## HF-modified a-HfO2 (0.8 HF per nm² added to the bare surface), recoil ejection of HfF from the surface, 1.19 nm² cell, 0 K, initial velocity along the outward normal given to the whole HfF unit, which is anchored by 5 Hf-O bonds and whose Hf sits 2.00 Å below the top atom
r²SCAN results
remark: not checked against measurements; a learned potential made the glass
neutral HfF removal energy at frozen geometry: 19.28 eV

## zinc blende Zn0.67Mg0.33O doped with Y on 12.5% of cation sites, charge-compensated by cation vacancies on 6.25% of cation sites, zero pressure, one Zn23Mg16Y6O48 SQS
r²SCAN+rVV10 results
cell volume per cation: 24.05 Å³

## a shorted capacitor of polar (Pca21) Hf0.5Zr0.5O2 (001) on Ti-ended TiN(111) and under Ta(110), 8 cation planes thick, ordered alloy, rock-salt TiN and bcc Ta strained to fit the film, abrupt single-domain model, polarization counted from cubic fluorite, at the bottom electrode
TASK on r²SCAN+rVV10 geometries results
remark: the same calculation in r2SCAN+rVV10 missed its lab check; includes any change in the interface's bonding
electron barrier change ΔΦ_n upon polarization switching (away from the electrode minus toward it): 0.73 eV

## the reaction RuCl2(CO)3* → RuCl2(CO)2* + CO* on Ru(0001) precovered with 13.8 Al per nm², 1.02 nm² cell
optB88-vdW//rev-vdW-DF2 results
remark: the same calculation in rev-vdW-DF2 missed its lab check on clean surfaces' barriers; an adsorbed state may be short-lived; it may split as it lands; the surface itself rearranges; only an estimate, as no saddle converged
activation barrier relative to the adsorbed reactant: 1.26 eV

## ScAl (space group Pm-3m), free-standing 0.48 nm thick (110) film, 2 atomic layers, 300 K, current along [1-10]
r²SCAN results
remark: not checked against measurements
width-normalised Sharvin conductance G_Sh/W: 4.73 G₀/nm
Sharvin conductance per unit cross section G_Sh/A: 0.767 ×10¹⁵ S/m²
Sharvin conductance per unit area relative to the bulk value: 1.98
bulk-normalized conductivity (CRTA, same τ as bulk): 1.77

## AlSb (space group F-43m), cleavage on the (100) plane, with a stepped cut in a cell of 6.18 × 6.18 Å
HSE06 on r²SCAN geometries results
remark: not checked against measurements; the clean faces are a reconstruction, which may need heat to form; may depend on the slab's thickness
ideal work of separation to form two relaxed surfaces in the most favorable configuration found with r2SCAN: 1.699 J m-2

## the reaction CH2NH* → CHNH* + H* on Al/Cu-terminated θ-CuAl2(101)
optB88-vdW//rev-vdW-DF2 results
remark: the same calculation in rev-vdW-DF2 missed its lab check
activation barrier relative to the adsorbed reactant: 1.22 eV
E_TS relative to the gas-phase reactant: -0.49 eV

## Zn-for-Cu substitution at the Al-terminated θ-CuAl2(001) ∥ 2L graphene CSL interface, one solute in every 1.08 nm², 3:20 surface cells coincident, 15° twist, graphene lattice strained by 3.5% and -0.4%
r²SCAN+rVV10 results
remark: not checked against measurements; an idealized interface, with no sites tried inside the graphene
energy to move a solute from a substitutional site in bulk CuAl2 to the CuAl2 fracture surface (negative if bound): -0.05 eV